Simulation summary

Task: estimate the DFT-PBEsol result for Li2NiW2O8 in P-1, #2 (under biaxial strain of -1% in the (010) plane).
Answer: net magnetic moment μ 0.15 μB per atom

Task: estimate the DFT-PBEsol result for Hf2SnGeO8 in Immm, #71 (at 7.5 gigapascals).
Answer: first-shell Sn bond distance (max.) 2.084 Å and volume change -3.252 %

Task: estimate the DFT (LDA) result for Ni9Pt2Pd in P4/mmm, #123.
Answer: electronic density of states near the Fermi level (within about 0.4 eV) 1.585 states/eV per atom, spin polarization around the Fermi energy -57.30 % and highest spin magnetic moment among all atomic sites 0.707 μB

Q: What does DFT-HSE06 give for In4ScAlN6 in P3m1, #156 (at 10 gigapascals)?
A: The calculated Eg^dir is 1.932 eV.

Task: estimate the DFT-r2SCAN result for a two-dimensional crystal of tungsten(IV) sulfide (WS2) (biaxially strained in plane by +2%) (remark: without LO-TO splitting).
Answer: maximum zone-center phonon frequency (no LO-TO splitting) 425 1/cm

When PbCl2 (orthorhombic, Pnma) is measured, the band gap is 4.88 eV (298 K).
Task: estimate the DFT-PBE result for plumbous chloride (PbCl2) in Fm-3m, #225.
Answer: calculated band gap 3.42 eV

Task: estimate the DFT-PBEsol result for ordered In0.5Al0.5N in R3m, #160 (at 6 gigapascals) (remark: without LO-TO splitting).
Answer: maximum zone-center phonon frequency (no LO-TO splitting) 752 1/cm

Task: estimate the r2SCAN+rVV10 result for Ti2CO2 in I4/mmm, #139.
Answer: atomic volume 12.6 Å3/atom

Task: estimate the DFT-PBE result for ordered CdSe0.5Te0.5 in Pmc2_1, #26 (remark: doubtful: it includes the strain energy of another functional's geometry).
Answer: ΔEf -0.53 eV per atom

Q: What does DFT (LDA) give for GeZrO3 in Pm-3m, #221?
A: The atomic volume is 13.4 Å3/atom.

Q: What does DFT-r2SCAN give for AlBN2 in R3m, #160?
A: The theoretical density is 3.332 g cm⁻³, the avg. NN distance rNN is 1.642 Å, the lattice constant a is 2.852 Å, the c lattice constant is 13.97 Å and the average nearest-neighbor distance at the 4-coordinate Al site is 1.819 Å.

Task: estimate the DFT-r2SCAN result for ordered Mg0.5Zn0.5O in Pmmn, #59 (under uniaxial strain of +2.4% in the [001] direction).
Answer: first-shell O bond distance (max.) 2.178 Å and avg. transverse strain εT -0.594 %